Simulation summary

| crystal | symmetry | theory | remark | highest Γ-point phonon frequency [cm-1] |
|---|---|---|---|---|
| HfPd2O6 | P-31m | MACE-MPA-0+D3(BJ) (machine-learned potential) | without LO-TO splitting | 701 |